Formula & Symmetry & Functional & Mean atoms-in-molecules (AIM) basin volume for Rb [Å^3] & Mean atoms-in-molecules (AIM) basin volume for Bi [Å^3] & Mean atoms-in-molecules (AIM) basin volume for Sn [Å^3] & Mean atoms-in-molecules (AIM) basin volume for S [Å^3] \\
\hline
Rb3Bi3SnS8 & R-3m & r2SCAN+rVV10 & 27.9 & 22.3 & 15.0 & 31.7 \\